{"formula": "Cs4ClF3", "sg": "Pm-3m", "xc": "r2SCAN", "remark": "doubtful: it includes the strain energy of another functional's geometry", "energy of mixing from CsF and CsCl in the Fm-3m structure [meV/atom]": 94.88}
{"formula": "Cs2ClF", "sg": "P4/mmm", "xc": "PBEsol", "remark": "doubtful: the cell and its end members may not have kept one structure", "energy of mixing from CsF and CsCl in the Fm-3m structure [meV/atom]": 90.15}